Computed values

PET-MAD-S 1.6 (machine-learned potential) predicts that ordered Ga0.5Al0.5P0.25Sb0.75 (R3m) has a lowest q = 0 optical phonon frequency ν_opt (minus sign if imaginary) of 43.49 1/cm.